Simulation summary

[r²SCAN+rVV10] MoSSe bilayer undergoing AbA BcB → AbA CaC interlayer sliding, layers S-Mo-Se (lower) and Se-Mo-S (upper) counted from the bottom, εxx = εyy = +4%, atomic planes listed from the bottom, A/B/C for anions and a/b/c for cations (remark: not checked against measurements): areal sliding energy barrier = 1.641 meV/Å^2, critical shear stress for interlayer sliding = 426 MPa, 2D elastic coefficient C11 for an individual layer = 99.2 N/m, 2D elastic coefficient C12 for an individual layer = 24.8 N/m